First-principles data

Q: What does PBEsol on r2SCAN geometries give for vacancy-assisted gold migration in titanium carbide in Fm-3m (C-site substitutional–vacancy pair, vacancy also on the C site) (remark: not checked against measurements)?
A: The binding energy of the solute–vacancy pair (positive values mean binding) is 0.11 eV.

Task: estimate the HSE06 ΔSCF on r2SCAN+rVV10 geometries result for a surface Hf atom (bonded to 5 O; 1.9 Å below the surface's top heavy atom; one of 3 alike) of clean amorphous HfO2 (remark: its lab check passed, but had no case like this; one small patch, and a learned potential made the glass; less sure for a transition metal in a compound).
Answer: ΔBE(Hf 4f7/2) vs. the substrate peak 0.17 eV

Task: estimate the HSE06 on r2SCAN+rVV10 geometries result for monoclinic (P21/c) ZrO2 with C on 12.5% of the cation sites (stress-free, one quasi-random Zr28C4O64 cell) (remark: not checked against measurements).
Answer: theoretical bandgap (counting any defect levels) 4.21 eV

Task: estimate the r2SCAN+rVV10 result for one W atom on free-standing graphene with a divacancy whose 4 rim atoms are replaced by N and O in turn (remark: this method missed its lab check; a lower state that displaces an atom of the sheet isn't counted).
Answer: E_sheet + E_free atom − E_sheet+atom at the most stable site 5.66 eV, energy at the most stable site relative to bulk W 2.70 eV and energy of the lowest-energy site referenced to the adatom on the pristine sheet -5.07 eV

Q: What does r²SCAN give for copper in Fm-3m (fully relaxed (001)[110] shear deformation) (remark: past the first instability in r2SCAN)?
A: The shortest Cu–Cu bond length at peak stress among bonds present in the unstrained crystal is 2.44 Å and the length of the longest original Cu–Cu bond at the stress maximum is 2.80 Å.

Task: estimate the scalar-relativistic PBE0 result for a pair of neutral O and Cl atoms in vacuum (collision: head-on, energy: CM frame, electronic state: lowest found) (remark: not checked against measurements).
Answer: r_min at 1 eV 1.222 Å, r_min at 3 eV 1.171 Å, r_min at 10 eV 1.066 Å, r_min at 30 eV 0.924 Å, r_min at 100 eV 0.738 Å and r_min at 300 eV 0.543 Å

Task: estimate the PBEsol on HSE06 geometries result for the complex formed by germanium on the silicon site and nitrogen on the oxygen site in alpha-quartz silica in P3_221 (charge +1, spin 1, about C1 symmetry, nucleus: O with 1 Si at 1.63 Å and 1 Ge at 1.71 Å, 2.7 Å from the atom with the most spin).
Answer: isotropic hyperfine parameter a for ¹⁷O -7.66 MHz, anisotropic part b of the ¹⁷O hyperfine interaction (A∥ = a_iso + 2b) -4.10 MHz, oxygen-17 quadrupole coupling constant (QCC) -6.22 MHz and net unpaired spin inside the atomic Voronoi polyhedron 0.053 electrons

Task: estimate the r2SCAN + T-matrix and Boltzmann transport result for the zinc interstitial in zinc blende Ge0.5Si0.5 (ordered host, defect in charge state 0) (remark: this method missed its lab check; the real, disordered material conducts heat much less well).
Answer: phonon thermal conductivity at room temperature and a defect density of 1 × 10¹⁷ cm⁻³ 127 W/(m·K), lattice thermal conductivity at room temperature for a defect concentration of 1 × 10¹⁸ cm⁻³ 122 W/(m·K), lattice thermal conductivity κl (300 K, 1e19 defects/cm³) 95.0 W/(m·K), phonon thermal conductivity at room temperature and a defect density of 1 × 10²⁰ cm⁻³ 48.4 W/(m·K) and κL at room temperature with 1 × 10²¹ defects/cm³ 18.6 W/(m·K)

Task: estimate the r2SCAN+rVV10//rev-vdW-DF2 result for the reaction Sc(MeCp)* → Sc* + (MeCp)* on Al/Sc-terminated Al3Sc(111) (remark: this method puts whole depositions too far uphill).
Answer: ΔE_rxn (species adsorbed separately) 1.56 eV

Task: estimate the GGA-PBEsol result for sigma-5 (210)[001] symmetric tilt grain boundary in fcc Rh with Zn impurity (one segregated atom for every 0.81 nm² of boundary) (remark: the same calculation in r2SCAN missed its lab check).
Answer: segregation energy at the most stable site, relative to a substitutional site in bulk Rh (negative = favorable segregation) -0.32 eV

Q: What does r2SCAN+rVV10 give for the etch step (*Si)SiHCl2 → *SiCl + SiHCl(g) (SiHCl leaving) on Si(111) with a monolayer of H (one on each outermost Si atom) (cell area 1.15 nm²)?
A: The zero-point correction to the reaction energy (to the separated products) is -0.11 eV.

Task: estimate the DD-PBE0 on HSE06 geometries result for the complex formed by carbon on the nitrogen site and phosphorus on the silicon site in beta-silicon nitride (charge -1, spin 1/2, on the N site with 3 Si at a mean 1.74 Å, about Cs symmetry, nucleus: Si with 4 N at 1.74 to 1.77 Å, 3.02 Å from the atom with the most spin) (remark: this charge is never the stable one).
Answer: net unpaired spin inside the atomic Voronoi polyhedron 0.008 electrons

Task: estimate the CCSD(T)//ωB97X-D3(BJ) result for the dipolar dissociation (DD) channel e⁻ + GaOCl → O⁻ + [GaCl]⁺ + e⁻ (gas phase) (remark: not checked against measurements).
Answer: thermodynamic threshold (T = 0 K) 11.70 eV

Task: estimate the r²SCAN result for the complex formed by germanium on the yttrium site and nitrogen on the oxygen site in cubic yttrium oxide (charge +4, C1 symmetry, local vibrational mode: the 4th highest of 4 found about its light atoms) (remark: its lab check passed, but had no case like this; may lie within the host's longitudinal optical band).
Answer: mode frequency (harmonic) 641 cm-1 and localised-mode wavenumber in the harmonic approximation for ¹⁵N rather than ¹⁴N on the defect's N site 627 cm-1

Q: What does harmonic transition-state theory on RPBE//rev-vdW-DF2 give for Zn-precovered Ir(111) (15.5 × 10¹⁴ Zn cm⁻²): H2* → 2 H* (supercell area of 1.03 nm²) (remark: only an estimate, as no saddle converged)?
A: The log10(kf/s⁻¹) at 200 °C is -7.2, the log10(kf/s⁻¹) at 300 °C is -4.3, the log10(kf/s⁻¹) at 400 °C is -2.2, the lg(k_rev/s⁻¹) at 300 °C, site-normalised, unit coverages is 7.4 and the log10 of the reactive sticking probability at 300 °C is -15.9.

Task: estimate the r²SCAN result for the hydrogen interstitial in indium gallium zinc oxide in R3m (ordered model, q = +1).
Answer: minimum hydrogen–oxygen separation r_min 0.97 Å, nearest-neighbor H–Zn distance (3 Zn atoms) 2.23 Å, hydrogen–oxygen separation for the 2nd through 4th closest neighboring oxygen atoms 2.23 Å and minimum hydrogen–indium separation r_min 2.38 Å